DFT results

formula & case & functional & remark & result \\
\hline
the gas-phase dissociative ionization e⁻ + SnCl2Br → SnClBr⁺ + Cl + 2 e⁻ & - & CCSD(T)//ωB97X-D3(BJ) & not checked against measurements & Eth (thermochemical, 0 K) 11.57 eV \\
Rh(acac)(CO)₂/(CH₃)₃CNH₂ thermal ALD process for Rh on Rh(111) & doses: 10 Pa for 2 s then 100 Pa for 10 s, with 5 s purges, acac: acetylacetonate & a mean-field microkinetic model on rev-vdW-DF2 (worse than guessing on published processes) & this model missed its lab check; the model has no sink for the precursor's carbon, so any that stays limits growth; no growth of Rh, with solid C favoured; that may be false, as this functional puts deposition too far uphill & net growth per cycle (GPC) of Rh at 200 °C 0.00 atoms/nm²; net growth per cycle (GPC) of Rh at 300 °C 0.061 atoms/nm² \\
zinc blende GaN with Sc on 33.3% of the cation sites & stress-free, one quasi-random Ga32Sc16N48 cell & PBEsol & the same calculation in HSE06 missed its lab check & calculated band gap Eg (counting any defect levels) 2.5 eV \\
(2×2)-O/Ru(0001) (0.25 ML, hcp hollow) & N atom (in C6H18N3Si; bonded to 2 C and Si; one of 3 alike) of reacted SiH(NMe2)3 (split into C6H18N3Si (on O) and H (on Ru)), at a coverage of 0.99/nm² & r2SCAN ΔSCF on r2SCAN+rVV10 geometries & not checked against measurements; other products may be lower & initial-state part of the N 1s shift (relative to N bonded to 2 C and Si in gaseous SiH(NMe2)3, after adding the adsorbate-free surface's work function) 2.13 eV \\
an As dangling bond (backed by two Ga and one In) with O in place of the As near the interface of Al2O3 on In0.5Ga0.5As(110) & 0.6 Å into the In0.5Ga0.5As from interface 1, the upper (110) face of In0.5Ga0.5As against Al2O3 & HISS & one site in one model; shallow levels aren't counted & charge state with the lowest formation energy at every Fermi level in the In₀.₅Ga₀.₅As gap 0.00 e \\
gaseous AlOCl2 & name: dichlorooxoaluminium & B2GP-PLYP-D3(BJ)//ωB97X-D3(BJ) & not checked against measurements & VIE 12.21 eV; IE_ad (rearranged cation structure) 10.30 eV; vertical electron affinity (VEA) 3.15 eV; electron affinity E(optimized neutral) − E(optimized anion) 3.64 eV; anion vertical detachment energy 4.13 eV \\
monoclinic hafnia & V_{O}–Y_{Hf} complex, charge 0, spin 1/2, on the O site with 3 Hf at a mean 2.08 Å, about C1 symmetry, nucleus: O with 3 Hf at 2.04 to 2.18 Å, 3.73 Å from the atom with the most spin & PBEsol on HSE06 geometries & - & ¹⁷O Fermi contact term -8.24 MHz; oxygen-17 anisotropic hyperfine constant b, defined by A∥ = a + 2b -1.35 MHz; ¹⁷O NQCC 0.97 MHz; Voronoi atomic spin population ρ 0.036 electrons \\
an antiparallel bilayer of PtS2 sliding from AbC AcB to AbC BaC stacking & at +4% biaxial strain, sites lettered from the bottom, anions in capitals & r2SCAN+rVV10 & not checked against measurements & unit-cell parameter frozen at the single-layer value for the imposed strain 3.668 Å; change in electrostatic potential difference across the slab (vacuum above minus vacuum below) -198.0 mV; 2D ferroelectric polarization (half the magnitude of the out-of-plane dipole change per area on switching) 0.877 pC/m; interlayer binding energy per unit area 20.30 meV/Å²; energy barrier for interlayer sliding 27.42 meV per unit cell; activation energy per unit area for layer sliding 2.353 meV/Å² \\
the reaction CH2CCH* → CH2C* + CH* on N/Ti-terminated TiN(100) & - & RPBE//rev-vdW-DF2 & not checked against measurements & ΔrE for separately adsorbed species 1.89 eV \\
HF-assisted hydrolysis of the Si–N bond in the silicon nitride cluster model Si(NH₂)₃-NH₂ in aqueous solution & 3 additional explicit water molecules, 1 M etchant, associative mechanism & DLPNO-CCSD(T)/CBS//B3LYP-D4 plus ωB97M-V/SMD solvation & this method missed its lab check & G(reactant complex) − G(separated reactants) at 25 °C 7.1 kJ mol⁻¹; free energy of the Si–O bond-forming transition state TS1 relative to the isolated reactants at 25 °C 29.0 kJ mol⁻¹; free energy of intermediate 1 (adduct) at 25 °C with respect to the separated reactants -3.1 kJ mol⁻¹; Gibbs energy ΔG of the 2nd intermediate (addition complex) relative to the infinitely separated reactants at 25 °C 0.0 kJ mol⁻¹; relative Gibbs energy of TS2 (2 H transfers, 25 °C, separated reactants = 0) 18.1 kJ mol⁻¹; ΔG(INT3, adduct) vs. separated reactants at 25 °C -4.4 kJ mol⁻¹ \\
aqueous oxidation of the Ge-H bond of GeH(GeH3)2-H (a cluster model of germanium) by H2O2 with F⁻ & one-step oxidation mechanism, with 3 additional explicit waters, etchant as a preformed complex at 1 M & ωB97M-V/SMD//B3LYP-D4 & this method missed its lab check; B3LYP-D4 and ωB97M-V disagree, so the saddle may be misplaced; probably too high, as this functional overestimates saddles with a long O-O bond; ωB97M-V's barriers for Ge and SiGe are far above those from measured etch rates & free energy of activation ΔG_act (25 °C, max. rise from reactants or any prior minimum) 161.1 kJ mol⁻¹; common logarithm of the transition-state theory (TST) rate per bond per second with 1 molar pre-associated etchant at 25 °C -15.4 \\
amorphous InGaZnO₄ quenched at 270 K/ps & O atom (neighbours Ga at 1.83 Å (which has 4 O), In at 2.10 Å (5 O), In at 2.30 Å (5 O)), defect-free, melt-quenched sample 3 & LAK ΔSCF on r2SCAN geometries & not checked against measurements; a learned potential made the glass & O 1s core-level binding energy shift relative to the O average in the defect-free film -0.16 eV \\
the gas-phase dissociative ionization e⁻ + ReO2Me → Re(O)Me + O⁺ + 2 e⁻ & - & B2GP-PLYP-D3(BJ)//ωB97X-D3(BJ) & not checked against measurements & Eth (thermochemical, 0 K) 20.71 eV \\
the gas-phase dissociative ionization e⁻ + ScF → Sc⁺ + F + 2 e⁻ & - & PBE0-D3(BJ)//ωB97X-D3(BJ) & not checked against measurements & Eth (thermochemical, 0 K) 12.49 eV \\
amorphous SiO₂ surface with OH at an areal density of 4.1 nm⁻² & C atom (in C3H9HfNO; bonded to 3 H and N) of the adsorbed product of the step (O)2Hf(NEtMe)2* + H2O → (O)2Hf(NEtMe)(OH)* + HNEtMe (earlier: Hf(NEtMe)4 binds at O-H and loses NEtMe as HNEtMe, then the grafted group loses NEtMe as HNEtMe to another O-H), at a coverage of 0.69/nm² & PBEsol ΔSCF on r2SCAN+rVV10 geometries & its lab check passed, but had no case like this; one small patch, and a learned potential made the glass; the surface is metastable, as it has a lower form; the product may have lower forms & C 1s XPS binding energy referred to the vacuum level of the surface before adsorption and calibrated to a single measured peak 290.88 eV \\
amorphous In-Ga-Zn-O (In:Ga:Zn = 1:1:2) & O atom (bonded to 2 Ga and 1 Zn at 1.84 to 1.97 Å), defect-free, melt-quenched sample 6 & r²SCAN & such values missed their lab check; a learned potential made the glass & oxygen-17 quadrupolar coupling C_Q 5.68 MHz; asymmetry parameter η of the electric field gradient tensor 0.33 \\